Simulation summary

Formula  System  Theory  Remark  Transition level above valence band of amorphous In2O3 (+2/0) [eV]
an O vacancy near the interface of amorphous HfO2 on amorphous In2O3  2.0 Å into the amorphous HfO2 from interface 1, at a site bonded to 3 Hf + 1 In  HISS  one site in one model; one charge is only metastable; a lower state of another sort isn't counted; not converged with the cell's size; a lower structure may be missing; the same calculation in HSE06 missed its lab check  3.77